Computed values

compound & symmetry & case & functional & ionization potential (IP) [eV] & experimental value \\
\hline
ordered Hg$_{0.5}$Zn$_{0.5}$S$_{0.5}$Se$_{0.5}$ & #6 & (010) surface, 18.1 Å slab & r2SCAN & 5.71 & - \\
GaAlP2 & C2/m & (100) surface, 19.3 Å film & LDA & 4.89 & - \\
GaSb & #166 & (11$\bar{2}$0) surface, 8.7 Å slab & LDA & 4.68 & GaSb (F-43m): ionisation energy 4.76 eV \\
ZnSnGe$_{2}$O$_{6}$ & #15 & (010) surface, 10.2 Å slab & MGGAC & 6.41 & - \\